DFT results

Q: What does LC-ωPBE-D3(BJ)/SMD//B3LYP-D4 give for the aqueous cleavage of the Hf-N bond of Hf(NH2)3-NHHf(NH2)3 (a cluster model of a nitrogen-rich nitride of Hf) by H3PO4 (3 further explicit waters, etchant at 1 mol/L, a path on which the metal first binds the new group) (remark: this method missed its lab check; includes the metal's uptake of water; the metal may hold too few waters; forms with a further bridge, which can be much lower, were left out)?
A: The G(reactant complex) − G(separated reactants) at 25 °C is -474.2 kJ/mol, the relative Gibbs energy of TS1 (Hf-O formation, 25 °C, separated reactants taken as zero) is -469.4 kJ/mol, the ΔG for forming the first intermediate, with the bond unbroken and a new non-water ligand on the metal, from the separate reactants at 25 °C is -592.5 kJ/mol, the TS2 free energy referenced to the free reactants (H-transfer step, T = 25 °C) is -550.6 kJ/mol, the G(INT2) − G(separated reactants) at 25 °C (bond intact, new non-aqua ligand on the metal) is -590.3 kJ/mol and the Gibbs free energy of TS3 (Hf-O bond formation) relative to the separated reactants at 25 °C is -572.8 kJ/mol.